Computed values

1. YAg₄Ga (space group Cmmm, orthorhombic): PBEsol heat of formation -0.23 eV/atom
2. Pd₂BiTe (space group P6̄m2, hexagonal): HISS DOS near E_F (about ±0.2 eV) 0.364 states/eV per atom, average electron speed at the Fermi level 6.976 10⁵ m/s
3. ordered MgS₀.₅Te₀.₅ (space group I4̄2d, tetragonal): PBEsol conduction-band effective mass 0.20 m0
4. Ca₃Nb₂O₈ (space group R3̄m, rhombohedral): MACE-MPA-0 (machine-learned potential) V/N 15.2 Å3/atom